Simulation summary

Within rev-vdW-DF2//r²SCAN+rVV10, CF adsorbed at the bare (-111) face of monoclinic HfO2 (coverage 0.76 per nm², reacted: split into C (on Hf and O) and F (on Hf), 1 C-F bond opened) (remark: not checked against measurements; other products may be lower) is found to have a reactive adsorption energy from the gas (negative if exothermic) of -3.78 eV.

Hf(NEtMe)4 adsorbed on hydroxylated bixbyite In2O3(111), with 3.4 bridging OH per nm² (coverage 0.56 per nm², reacted: HfC12H33N4 (with H from the surface, on O)) was studied in r²SCAN+rVV10 (remark: not checked against measurements; other products may be lower), where its reactive adsorption energy from the gas (negative if exothermic) equals -2.21 eV.

GaN(0001) with OH on three of every four top Ga atoms and H2O on the fourth, with adsorbed H2O2 (coverage 0.95 per nm², reacted: split into O2H (on Ga) and H (on O), 1 O-H bond opened) was studied in rev-vdW-DF2//r²SCAN+rVV10 (remark: not checked against measurements; the slab has an unscreened polarization field; the surface is metastable, as it has a lower form; other products may be lower), where its reactive adsorption energy from the gas (negative if exothermic) equals -0.90 eV.

InMe3 adsorbed on fluorinated α-Al2O3(0001), with 5.1 terminal F and 5.1 bridging F per nm² (coverage 0.73 per nm², reacted: split into InC2H6 (on F) and CH3 (on Al), 1 In-C bond opened) was studied in rev-vdW-DF2//r²SCAN+rVV10 (remark: not checked against measurements; other products may be lower), where its reactive adsorption energy from the gas (negative if exothermic) equals -1.94 eV.